First-principles data

Calculations on a Si dangling bond (backed by three O) with B in place of the Si near the interface of SiO2 on Si0.75Ge0.25(001) strained to Si (3.6 Å deep in a-SiO₂, measured from interface 2) with HSE06 (remark: one site in one model; not checked against measurements) yield a passivation reaction energy (negative if exothermic) exchanging atoms with α-rhombohedral B and Si (Fermi level at mid-gap of Si0.75Ge0.25) of -1.12 eV.
With RPBE, we obtain for substitutional Ti on the Ni sublattice at the Σ5 (310)/[001] STGB in fluorite NiSi₂ (solute concentration at the boundary of 1 atom/0.92 nm²) (remark: not checked against measurements; may depend strongly on the coverage; the fracture surfaces are metastable; the cut leaves faces that lie above the crystal's plain ones) a Rice-Wang change in the work of separation per solute atom (negative if embrittling) (solute left where the cleavage finds it) of 0.44 eV.
With spin-polarized r2SCAN+rVV10 on geometries relaxed without spin, we obtain for a shorted metal-ferroelectric-metal structure of Pca2_1 Hf₀.₅Zr₀.₅O₂(001) with Ti-terminated TiN(111) as top and bottom electrodes (8 cation planes thick, ordered alloy, rock-salt TiN strained to fit the film, abrupt single-domain model, polarization counted from cubic fluorite, polarized from bottom to top, with one added O atom between cation planes 1 and 2 from the bottom, one per 79 Å², neutral cell) (remark: not checked against measurements; the film became distorted at an interface) a formation energy of the added O (relative to O2 at 0 K, uncorrected) of -2.69 eV.
Calculations on a Zn atom (with a share of the trapped electrons; neighbours O at 1.98, 2.03 and 2.19 Å; nearest metal Zn at 2.60 Å; 1.46 Å from the defect) at an O vacancy with one H 2.9 Å away (charge -1; as H on metal; the missing O was bonded to 4 Zn; the metals nearest to the vacant site are Zn at 1.5 Å, Zn at 1.6 Å, Zn at 1.8 Å, Zn at 2.3 Å and Zn at 3.2 Å) in amorphous In-Zn-O with In:Zn = 1:2 with r²SCAN (remark: such values missed their lab check; a learned potential made the glass; it may ionize in a larger cell; metals trap two of the electrons, and in HSE06 such forms are almost never as stable as charge +1; the sign means little, as η is near 1) yield a quadrupole coupling C_Q of ⁶⁷Zn of 15.0 MHz and a field-gradient asymmetry η of 0.96.
Calculations on the reaction Mo((CH3)3CN)2Cl2* + Al* → Mo((CH3)3CN)2Cl* + AlCl* on Mo(110) precovered with 14.3 Al per nm² (1.75 nm² surface supercell) with RPBE//rev-vdW-DF2 (remark: an adsorbed state may be short-lived; it may split as it lands) yield an activation barrier from the separately adsorbed reactants of 0.37 eV.
With HSE06, we obtain for the (Si_Ga–Ca_Ga) defect complex in beta-gallium(III) oxide (charge +1, spin 1/2, on the Ga site with 4 O at a mean 1.84 Å and the Ga site with 6 O at a mean 2.00 Å, about C1 symmetry, nucleus: O with 3 Ga at 1.86 to 1.97 Å, 2.71 Å from the atom with the most spin) a net p spin on the atom (in its PAW sphere) of 0.044 electrons.
With r2SCAN+rVV10, we obtain for the reaction Br(g) → Br(surface) on initially unpassivated ZrN(100) with bromine adsorbed to an areal density of 4.8 atoms/nm² (surface unit cell of 0.84 nm²) (remark: not checked against measurements) a mean reaction energy (from zero up to this coverage) of -4.13 eV.
With optB88-vdW//rev-vdW-DF2, we obtain for CH2OH adsorbed on Ru(10-15) precovered with 1.2 chd per nm² (1.69 nm² cell, chd: 1,3-cyclohexadiene) (remark: the same calculation in rev-vdW-DF2 missed its lab check on clean surfaces; the clean surface's cell may differ in width) a change in adsorption energy from the clean surface (positive if weaker) of 0.30 eV.
Calculations on Ru at the Σ5 symmetric tilt GB in bcc W with boundary plane (310) and tilt axis [001] (dopant on W site, 3.15 dopant atoms/nm²) with r2SCAN + Landauer transport (remark: this method missed its lab check on pure metals' clean boundaries; may not be converged) yield a specific resistance added to the clean boundary's of 0.030 fΩ m², a specific resistance of 1.16 fΩ m², a mean electron reflection probability of 50.3 % and a Landauer conductance per area of 0.4324 ×10¹⁵ S/m².
Calculations on SiH₄ on Cl-precovered Rh(211) (5.6 Cl/nm²) (1.07 nm² surface supercell) with optB88-vdW//rev-vdW-DF2 (remark: the same calculation in rev-vdW-DF2 missed its lab check on clean surfaces; an adsorbed state may be short-lived; only a state on top of the layer, and a chemisorbed one may have been missed; it may split as it lands) yield an adsorption energy (negative if bound) of -0.25 eV.
With LAK on r2SCAN geometries, we obtain for an O atom (neighbours Ga at 1.87 Å (which has 5 O), Ga at 2.10 Å (5 O), In at 2.14 Å (6 O), In at 2.26 Å (5 O); 2.49 Å from the defect) at an O vacancy with one H 2.3 Å away (charge -1; as H on metal; the missing O was bonded to 1 In and 3 Ga; the metals nearest to the vacant site are Ga at 1.6 Å, Ga at 1.7 Å, Ga at 2.3 Å, In at 2.7 Å and Ga at 3.3 Å) in amorphous In-Ga-O with In:Ga = 1:2 (remark: such values missed their lab check; a learned potential made the glass; metals trap two of the electrons, and in HSE06 such forms are almost never as stable as charge +1) a quadrupole coupling C_Q of ¹⁷O of -2.46 MHz and a field-gradient asymmetry η of 0.14.
With rev-vdW-DF2//r2SCAN+rVV10, we obtain for the reaction 1/2 Cl2(g) → Cl(surface) on initially unpassivated GaN(101̄0) with chlorine adsorbed to an areal density of 2.0 atoms/nm² (surface unit cell of 0.99 nm²) (remark: not checked against measurements) a mean reaction energy (from zero up to this coverage) of -1.36 eV.
With HSE06, we obtain for the (Vac_C–Sn_C) defect complex in diamond (carbon) (q = +1, S = 1/2, ~C_2h) a net spin on all the C atoms of 1.00 electrons and a net spin on all the Sn atoms of 0.00 electrons.
With DD-RSH-CAM, we obtain for Ce on Sc's site in cubic Sc2O3 in Ia-3 (on the 8a site with 6 O neighbours at a mean 2.12 Å) a distance from the Ce atom to its nearest neighbour, O (charge +1) of 2.20 Å, a displacement of the Ce atom from the lattice site (charge +1) of 0.00 Å, a distance from the Ce atom to its nearest neighbour, O (charge 0) of 2.32 Å and a displacement of the Ce atom from the lattice site (charge 0) of 0.00 Å.
Calculations on AlH2(dmap) adsorbed on Al-terminated Ni2Al3(10-11) (dmap: 1-dimethylamino-2-propoxide) with detailed balance with unit sticking on optB88-vdW//rev-vdW-DF2 (remark: the same calculation in rev-vdW-DF2 missed its lab check on binding energies) yield a log10 of the desorption rate constant in s⁻¹ (200 °C) of -7.1, a log10 of the desorption rate constant in s⁻¹ (300 °C) of -2.6 and a log10 of the desorption rate constant in s⁻¹ (400 °C) of 0.6.
Calculations on a regular Si atom (as a self-trapping site) near the interface of HfO2/SiO2 on Si(110) (0.9 Å into the amorphous SiO2 from interface 2, the first interface of SiO2 with HfO2, at a site bonded to 4 O) with HSE06 (remark: one site in one model; shallow levels aren't counted) yield a stable charge across the gap of Si of 0.00 e.
With binary-encounter-Bethe (BEB) theory on G0W0 levels//ωB97X-D3(BJ), we obtain for gaseous In(NCO) (name: (isocyanato)indium) (remark: not checked against measurements) an electron-impact ionization rate coefficient (Maxwellian electrons, kT = 2 eV) of 2.7e-16 m³/s, an electron-impact ionization rate coefficient (Maxwellian electrons, kT = 3 eV) of 2.1e-15 m³/s, an electron-impact ionization rate coefficient (Maxwellian electrons, kT = 5 eV) of 1.2e-14 m³/s and an electron-impact ionization rate coefficient (Maxwellian electrons, kT = 10 eV) of 6.2e-14 m³/s.
Calculations on randomly distributed C interstitials in Nb (niobium metal) in Im3̄m (concentration of 6.0 per 100 host sites) with PBEsol yield a density of states at the Fermi level of 1.2 states/(eV atom).
With PBEsol on r2SCAN geometries, we obtain for vacancy-assisted Hf migration in TiSi₂ (titanium disilicide) in Cmcm (substituting for Ti, with an Ti vacancy partner, cell setting a < c < b, rich conditions bounded by the elemental phases or by spontaneous vacancy formation, other compounds neglected) (remark: the same calculation in r2SCAN missed its lab check; diffusion in real samples may be far faster) an activation energy of diffusion with equilibrium vacancies (Ti-rich) of 8.62 eV and an activation energy of diffusion with equilibrium vacancies (Si-rich) of 6.61 eV.
Calculations on Ni on Hf's site in HfO2 in P42/nmc (with the pure elements as reservoirs) with rev-vdW-DF2 with HSE06 band edges (remark: not checked against measurements) yield a formation energy with Fermi level in mid gap of 8.27 eV and a most stable charge with Fermi level in mid gap of -2 e.
Calculations on an In atom (bonded to 4 O; to 5 O without the defect; 2.76 Å from the defect) at interstitial H (charge +1; as a hydroxyl; nearest metals In at 2.6 Å, In at 2.6 Å, Zn at 2.7 Å, In at 2.8 Å and In at 3.3 Å) in amorphous In-Ga-Zn oxide (In:Ga:Zn = 10:1:1) with r²SCAN (remark: such values missed their lab check, which had only other elements; a learned potential made the glass) yield a quadrupole coupling C_Q of ¹¹⁵In of -267 MHz and a field-gradient asymmetry η of 0.24.
With r2SCAN+rVV10 with HSE06 band edges, we obtain for a F_Se center in rhombohedral bismuth(III) selenide (substitutional on Wyckoff site 6c, surrounded by 3 bismuth atoms at a mean 2.85 Å, atoms taken from and returned to the pure elements) (remark: not checked against measurements) a formation energy with Fermi level in mid gap of -2.23 eV and a most stable charge with Fermi level in mid gap of 1 e.
With r2SCAN-D4//ωB97X-D3(BJ), we obtain for the product complex for the gas-phase ligand-exchange reaction Ta(CH₃)₂Br₃ + Al(CH₃)₃ → Ta(CH₃)₃Br₂ + Al(CH₃)₂Br (2S+1 = 1) (remark: not checked against measurements) an enthalpy at 298 K relative to the separated reactants of -59.4 kJ/mol.
Calculations on a bilayer of GaSe-type Ga2SeTe (Se-Ga-Ga-Te from the bottom) in AbbA CaaC stacking (site order: bottom to top, uppercase = anion) with rev-vdW-DF2 (remark: not checked against measurements; sensitive to the choice of valence shells) yield an energy relative to AbbA BccB stacking of 7.25 meV per unit cell and an interlayer spacing between the facing atomic planes of 3.333 Å.